Calculated properties

monoclinic HfO₂ in No. 14, In_Hf–Y_Hf pair, charge -1, spin 1/2, about C1 symmetry, nucleus: O with 4 Hf at 2.14 to 2.26 Å, 2.69 Å from the atom with the most spin / HSE (remark: this charge is never the stable one) / ¹⁷O A_iso -4.54 MHz / axial component of the ¹⁷O hyperfine tensor, (A∥ − A_iso)/2 -4.76 MHz / ¹⁷O quadrupole coupling constant 0.69 MHz / η_Q 0.87 / Voronoi atomic spin population ρ 0.024 electrons / s contribution to the site's PAW-sphere spin magnetisation 0.001 electrons
cubic In₂O₃, Os_In, charge +2, spin 3/2, on the In site with 6 O at a mean 2.18 Å, about S6 symmetry, nucleus: O with 4 In at 2.16 to 2.21 Å, 4.49 Å from the atom with the most spin, mean of 6 alike / DD-PBE0 on HSE06 geometries / ¹⁷O A_iso -0.29 MHz / axial component of the ¹⁷O hyperfine tensor, (A∥ − A_iso)/2 -0.18 MHz / ¹⁷O quadrupole coupling constant 0.99 MHz / Voronoi atomic spin population ρ 0.003 electrons
HfZrO4 in Pc, C on O's site next to Sr on Hf's site, polar orthorhombic phase, Hf and Zr in alternate (001) planes, charge -1, spin 1/2, on the O site with 2 Hf and 1 Zr at a mean 2.11 Å, about C1 symmetry, nucleus: O with 1 C at 1.45 Å, 2 Zr at 2.27 to 2.28 Å and 2 Hf at 2.28 to 2.60 Å, 1.45 Å from the atom with the most spin / HSE / ¹⁷O A_iso -9.63 MHz / axial component of the ¹⁷O hyperfine tensor, (A∥ − A_iso)/2 -14.0 MHz / ¹⁷O quadrupole coupling constant -6.97 MHz / η_Q 0.41 / Voronoi atomic spin population ρ 0.086 electrons / s contribution to the site's PAW-sphere spin magnetisation 0.001 electrons
monoclinic ZrO₂, La_Zr–La_Zr pair, charge -1, spin 1/2, about C1 symmetry, nucleus: O with 3 Zr at 2.06 to 2.15 Å, 2.56 Å from the atom with the most spin / DD-PBE0 on HSE06 geometries (remark: this charge is never the stable one) / ¹⁷O A_iso -13.6 MHz / axial component of the ¹⁷O hyperfine tensor, (A∥ − A_iso)/2 -12.2 MHz / Voronoi atomic spin population ρ 0.071 electrons
alpha-quartz SiO₂ in No. 154, Mg_Si–Liᵢ pair, charge 0, spin 1/2, about C1 symmetry, nucleus: O with 2 Si at 1.60 to 1.63 Å, 2.53 Å from the atom with the most spin / PBEsol on HSE06 geometries / ¹⁷O A_iso -5.50 MHz / axial component of the ¹⁷O hyperfine tensor, (A∥ − A_iso)/2 -12.1 MHz / ¹⁷O quadrupole coupling constant -4.43 MHz / Voronoi atomic spin population ρ 0.071 electrons
rutile SnO₂ in No. 136, Zn_Sn, charge +2, spin 2, about C2v symmetry, nucleus: O with 2 Sn at 2.16 Å and 1 Zn at 2.33 Å, with the most spin, mean of 2 alike / DD-PBE0 on HSE06 geometries (remark: a lower, rearranged state exists) / ¹⁷O A_iso -12.2 MHz / axial component of the ¹⁷O hyperfine tensor, (A∥ − A_iso)/2 -33.8 MHz / ¹⁷O quadrupole coupling constant -14.3 MHz / Voronoi atomic spin population ρ 0.934 electrons
theta-Al2O3 in C2/m, Mg on Al's site next to interstitial H, charge -1, spin 1/2, on the Al site with 6 O at a mean 1.93 Å, about C1 symmetry, nucleus: O with 3 Al at 1.79 to 1.95 Å and 1 Mg at 2.07 Å, 2.3 Å from the atom with the most spin / DD-PBE0 on HSE06 geometries (remark: this charge is never the stable one) / ¹⁷O A_iso -30.8 MHz / axial component of the ¹⁷O hyperfine tensor, (A∥ − A_iso)/2 -5.48 MHz / ¹⁷O quadrupole coupling constant 2.37 MHz / Voronoi atomic spin population ρ 0.031 electrons
rutile TiO₂ in No. 136, Co_Ti, charge +1, spin 1, about C1 symmetry, nucleus: O with 1 Co at 1.81 Å and 2 Ti at 2.21 to 2.23 Å, with the most spin, mean of 2 alike / HSE (remark: this charge is never the stable one) / ¹⁷O A_iso -28.2 MHz / axial component of the ¹⁷O hyperfine tensor, (A∥ − A_iso)/2 -59.4 MHz / ¹⁷O quadrupole coupling constant -10.8 MHz / η_Q 0.75 / Voronoi atomic spin population ρ 0.798 electrons / s contribution to the site's PAW-sphere spin magnetisation 0.013 electrons
MgO in No. 225, Al_Mg–Sc_Mg pair, charge +1, spin 1/2, about C2v symmetry, nucleus: O with 1 Al at 1.96 Å and 5 Mg at 2.10 to 2.23 Å, 4.62 Å from the atom with the most spin, mean of 2 alike / PBEsol on HSE06 geometries / ¹⁷O A_iso -23.2 MHz / axial component of the ¹⁷O hyperfine tensor, (A∥ − A_iso)/2 -0.14 MHz / ¹⁷O quadrupole coupling constant -1.53 MHz / Voronoi atomic spin population ρ 0.005 electrons
wurtzite ZnO in No. 186, Rh_Zn, charge +2, spin 1/2, about Cs symmetry, nucleus: O with 1 Rh at 1.89 Å and 3 Zn at 2.06 to 2.11 Å, 1.89 Å from the atom with the most spin / PBEsol on HSE06 geometries / ¹⁷O A_iso -6.32 MHz / axial component of the ¹⁷O hyperfine tensor, (A∥ − A_iso)/2 -15.1 MHz / ¹⁷O quadrupole coupling constant -7.03 MHz / Voronoi atomic spin population ρ 0.090 electrons
cubic Y2O3 in Ia-3, vacancy of Y next to interstitial H, charge -1, spin 1/2, on the Y site with 6 O at a mean 2.28 Å, about C1 symmetry, nucleus: O with 3 Y at 2.29 to 2.39 Å, with the most spin / PBEsol on HSE06 geometries (remark: this charge is never the stable one) / ¹⁷O A_iso -21.0 MHz / axial component of the ¹⁷O hyperfine tensor, (A∥ − A_iso)/2 -88.8 MHz / ¹⁷O quadrupole coupling constant -9.94 MHz / Voronoi atomic spin population ρ 0.622 electrons
β-Ga2O3 in C2/m, F on O's site next to Zn on Ga's site, charge +1, spin 1/2, on the Ga site with 4 O at a mean 1.84 Å and the O site with 3 Ga at a mean 1.91 Å, about C1 symmetry, nucleus: O with 3 Ga at 1.88 to 2.04 Å, 2.39 Å from the atom with the most spin / DD-PBE0 on HSE06 geometries / ¹⁷O A_iso -56.9 MHz / axial component of the ¹⁷O hyperfine tensor, (A∥ − A_iso)/2 -44.2 MHz / ¹⁷O quadrupole coupling constant 0.75 MHz / Voronoi atomic spin population ρ 0.262 electrons
hexagonal La₂O₃ in No. 164, F_O–Sr_La pair, charge +1, spin 1/2, on the O site with 6 La at a mean 2.73 Å, about C1 symmetry, nucleus: O with 3 La at 2.34 to 2.49 Å and 1 Sr at 2.43 Å, 3.06 Å from the atom with the most spin / r2SCAN on HSE06 geometries (remark: a lower, rearranged state exists; in a test radical the isotropic part was over 25% off the all-electron value) / ¹⁷O A_iso -11.0 MHz / axial component of the ¹⁷O hyperfine tensor, (A∥ − A_iso)/2 -13.5 MHz
ZrSiO₄ in No. 141, F_O–La_Zr pair, charge -1, spin 1/2, about Cs symmetry, nucleus: O with 1 Si at 1.61 Å and 2 Zr at 2.18 to 2.21 Å, 2.21 Å from the atom with the most spin, mean of 2 alike / HSE (remark: this charge is never the stable one) / ¹⁷O A_iso 6.06 MHz / axial component of the ¹⁷O hyperfine tensor, (A∥ − A_iso)/2 -2.00 MHz / ¹⁷O quadrupole coupling constant -2.73 MHz / η_Q 0.87 / Voronoi atomic spin population ρ 0.042 electrons / s contribution to the site's PAW-sphere spin magnetisation -0.001 electrons
HfSiO4 in I41/amd, Mn on Hf's site, charge +1, spin 2, about Cs symmetry, nucleus: O with 1 Si at 1.66 Å and 1 Hf at 2.16 Å, 2.92 Å from the atom with the most spin / DD-PBE0 on HSE06 geometries (remark: the ground state is unsure) / ¹⁷O A_iso -12.8 MHz / axial component of the ¹⁷O hyperfine tensor, (A∥ − A_iso)/2 -29.5 MHz / ¹⁷O quadrupole coupling constant -13.0 MHz / Voronoi atomic spin population ρ 0.753 electrons